Simulation summary

Al₂ScLu (#225) was studied in r2SCAN, where its density equals 5.63 g/cm³, its energy above competing phases equals 22 meV/atom, its cohesive energy equals 4.32 eV/atom and its states at Fermi level equals 0.29 per eV per atom.

Li5Ca2Zr3N7 (R3m) was studied in r2SCAN, where its density equals 4.10 g/cm³, its energy above competing phases equals 67 meV/atom and its cohesive energy equals 4.94 eV/atom.

ErIr3B (Pm-3m) was studied in PBE, where its density equals 16.84 g/cm³, its energy above competing phases equals 6 meV/atom and its states at Fermi level equals 0.50 per eV per atom.

Within r2SCAN, cubic silver oxide is found to have a density of 7.15 g/cm³, an energy above competing phases of -10 meV/atom and a cohesive energy of 3.01 eV/atom. When it is measured, the density is 7.143 g/cm³ (cubic, 289.8 K) and the cohesive energy is 2.92 eV per atom (heats of formation).

VMn2FeB (Cmcm) was studied in r2SCAN, where its density equals 6.63 g/cm³, its energy above competing phases equals 45 meV/atom, its cohesive energy equals 4.72 eV/atom and its states at Fermi level equals 0.45 per eV per atom.

SrB₂O₄ (strontium metaborate) (#5) was studied in PBE, where its density equals 3.23 g/cm³, its energy above competing phases equals 6 meV/atom and its cohesive energy equals 6.51 eV/atom.

Within r2SCAN, V₂Fe₃Tl₃O₁₁ (#1) is found to have a density of 5.87 g/cm³ and a cohesive energy of 4.99 eV/atom.

Rh₄Co₂Mn₃Ge₃ (#164) was studied in r2SCAN, where its density equals 9.61 g/cm³, its energy above competing phases equals 6 meV/atom, its cohesive energy equals 4.85 eV/atom and its states at Fermi level equals 0.25 per eV per atom.

Within r2SCAN+rVV10, BaMg(CO₃)₂ (barium magnesium carbonate) (#148) is found to have a density of 3.91 g/cm³ and a cohesive energy of 6.03 eV/atom. Measurements on BaMg(CO3)2 (norsethite, R32) find a density of 3.838 g/cm³ (298 K, X-ray).

HfNi5 (P6/mmm) was studied in r2SCAN, where its density equals 10.57 g/cm³, its energy above competing phases equals 67 meV/atom, its cohesive energy equals 5.20 eV/atom and its states at Fermi level equals 0.78 per eV per atom.

Within r2SCAN, MnCaC (#129) is found to have a density of 3.62 g/cm³, a cohesive energy of 4.41 eV/atom and a states at Fermi level of 0.239 per eV per atom.

Within r2SCAN, SnCdTl₂S₄ (#121) is found to have a density of 6.08 g/cm³, an energy above competing phases of 5 meV/atom and a cohesive energy of 3.12 eV/atom.

NiRe (#187) was studied in PBE, where its density equals 15.56 g/cm³, its cohesive energy equals 6.24 eV/atom and its states at Fermi level equals 1.06 per eV per atom.

Within r2SCAN, Pt₃Y₂Si (#59) is found to have a density of 11.06 g/cm³, an energy above competing phases of 57 meV/atom, a cohesive energy of 6.24 eV/atom and a states at Fermi level of 0.61 per eV per atom.

AgMn₂ (#139) was studied in r2SCAN, where its density equals 7.68 g/cm³, its energy above competing phases equals -30 meV/atom, its cohesive energy equals 3.14 eV/atom and its states at Fermi level equals 0.24 per eV per atom.

Ni₄LaB₄ (#86) was studied in r2SCAN, where its density equals 7.05 g/cm³, its energy above competing phases equals 80 meV/atom, its cohesive energy equals 5.66 eV/atom and its states at Fermi level equals 0.33 per eV per atom.

CoTcO3 (R-3) was studied in r2SCAN+U, where its density equals 6.32 g/cm³ and its energy above competing phases equals 19 meV/atom.

CdGeN2 (I-42d) was studied in PBEsol, where its density equals 6.82 g/cm³.

Within PBE, AgLaO3 (Pbcm) is found to have a density of 6.38 g/cm³, an energy above competing phases of -22 meV/atom and a cohesive energy of 5.04 eV/atom.

Within r2SCAN+U, AlFe₃O₆ (#163) is found to have a density of 4.89 g/cm³ and an energy above competing phases of 46 meV/atom.

Within PBE, TiBeB (Pnma) is found to have a density of 3.87 g/cm³, an energy above competing phases of 115 meV/atom, a cohesive energy of 5.61 eV/atom and a states at Fermi level of 0.64 per eV per atom.

Sr2FeSbO6 (Cmmm) was studied in r2SCAN+U, where its density equals 5.93 g/cm³ and its energy above competing phases equals 36 meV/atom.

Within r2SCAN+rVV10, ZnCsAsS₄ (#82) is found to have a density of 3.42 g/cm³ and a cohesive energy of 3.24 eV/atom.

Zr₂I₃Br (#11) was studied in r2SCAN+rVV10, where its density equals 5.81 g/cm³.

Li2Ni2F9 (P1) was studied in r2SCAN+U, where its density equals 3.78 g/cm³ and its energy above competing phases equals 61 meV/atom.

Within r2SCAN, VAg₂O₄ (#63) is found to have a density of 5.76 g/cm³, a cohesive energy of 4.45 eV/atom and a states at Fermi level of 0.259 per eV per atom.

Fe₂F₇ (#74) was studied in PBE+U, where its density equals 2.84 g/cm³.

Lu₄CO₂Se₂ (#166) was studied in rev-vdW-DF2, where its density equals 9.63 g/cm³.

Within r2SCAN, TiFeK₂Se₄ (#13) is found to have a density of 4.28 g/cm³ and a cohesive energy of 3.74 eV/atom.

Within r2SCAN+rVV10, CdBiRbTe₃ (#63) is found to have a density of 6.13 g/cm³, an energy above competing phases of -3 meV/atom and a cohesive energy of 2.70 eV/atom.

Within r2SCAN, thenardite-type cadmium orthosilicate is found to have a density of 6.01 g/cm³ and a cohesive energy of 4.67 eV/atom.

Within r2SCAN, MoTaSr₂O₆ (#225) is found to have a density of 6.93 g/cm³ and a cohesive energy of 6.39 eV/atom.